Simulation summary

At the derived from displacements and Berry phases for the dielectric response (r²SCAN+U+rVV10) level, Cu(BF4)F in #2 shows a lowest polar transverse optical phonon frequency ωTO of 133 cm-1.

At the derived from displacements and Berry phases for the dielectric response (r²SCAN+U) level, Cr2Ti2O7 in #2 shows a lowest polar transverse optical phonon frequency ωTO of 177 cm-1.

According to derived from displacements and Berry phases for the dielectric response (r²SCAN+U), AlCrV2O8 in #12 has a lowest polar transverse optical phonon frequency ωTO of 271 cm-1.

According to derived from displacements and Berry phases for the dielectric response (r²SCAN+U), Ba4NiO5 in #129 has a lowest polar transverse optical phonon frequency ωTO of 31 cm-1.